We ran AM05 on CdMg2S2O (Cm) (remark: doubtful: it includes the strain energy of another functional's geometry) and found that its energy of mixing from CdMg2O3 and CdMg2S3 in the P3m1 structure is 51.44 meV/atom.